Computed values

Within GGA-PBEsol, monoclinic Ca2HfSnO6 in #12 (remark: doubtful) is found to have a hole effective mass (harmonic mean over directions) of 2.377 m0.
Within PBEsol+DMFT, triclinic Hg2MnZnS2Se2 in #1 (-1.5% biaxial strain in the (001) plane) is found to have a maximum long-time d-shell magnetic moment in the paramagnetic phase of 4.781 Bohr magnetons and a largest unscreened (instantaneous) d-shell local moment of 4.805 Bohr magnetons.